Computed values

formula & space group & case & theory & remark & result \\
\hline
NaBiSe2 & R-3m & - & HSE06@PBE & - & calculated E_g 1.6 eV \\
TaS2 & - & 2D slab, +1% biaxial strain in its plane & GGA-PBE & - & wavenumber of the lowest-lying optical phonon at the Brillouin zone centre (negative if imaginary) 212.9 cm-1 \\
BiMg3PAs2 & P-6m2 & at 2 GPa & GGA-PBEsol & without LO-TO splitting & highest phonon wavenumber at q = 0 (without LO–TO splitting) 432 cm-1 \\
RuPbO2Se & P4/mmm & at 15 GPa & GGA-PBEsol & - & near-Fermi-level density of states (DOS, window half-width ≈ 0.2 eV) 0.692 states/eV per atom \\